Ba1 Te3 (space group P-42_1m), gap: HSE06, wavelength: 589, thickness: 500 by r2SCAN with spin-orbit coupling, by independent particles and with the shift to HSE06's gap, where absorption reaches 1 per μm (remark: by direct transitions alone, 0.25 eV above the indirect gap) → optical absorption edge (taken at α = 1 μm⁻¹, SOC included) 1.65 eV
ZnAlSbTe (space group R3m), gap: HSE06, wavelength: 589, thickness: 500 by r2SCAN with spin-orbit coupling, by independent particles and with the shift to HSE06's gap, where absorption reaches 1 per μm (remark: 0.44 eV above the gap) → optical absorption edge (taken at α = 1 μm⁻¹, SOC included) 2.28 eV
Bi2 S2 Te1 (space group R3m), gap: HSE06, wavelength: 589, thickness: 500 by r2SCAN with spin-orbit coupling, by independent particles and with the shift to HSE06's gap, where absorption reaches 1 per μm → optical absorption edge (taken at α = 1 μm⁻¹, SOC included) 0.48 eV
Cd1 Hg1 Mg2 Se4 (space group I-42m), gap: HSE06, wavelength: 589, thickness: 500 by r2SCAN with spin-orbit coupling, by independent particles and with the shift to HSE06's gap, where absorption reaches 1 per μm → optical absorption edge (taken at α = 1 μm⁻¹, SOC included) 1.95 eV